DFT results

compound & symmetry & case & theory & remark & result \\
\hline
WSeTe & P-3m1, #164 & 2D sheet, N = 3 layers & PBE+D3(BJ) & doubtful & electron affinity 3.4 eV \\
TiRe2 & P63/mmc, #194 & - & PET-OMat-S (machine-learned potential) & - & energy of formation -0.2 eV per atom \\
ordered Ge0.5Si0.5O2 & C2221, #20 & neutral V_{O} (site 2 of 2), 24 atoms per supercell & HSE06@PBE & - & calculated widest gap near the Fermi level 6.198 eV; calculated gap between filled and empty levels 6.198 eV \\
ZrSiTe & P4/nmm, #129 & (100) facet, 3.7 Å slab & HSE06 & - & work function 4.8 eV \\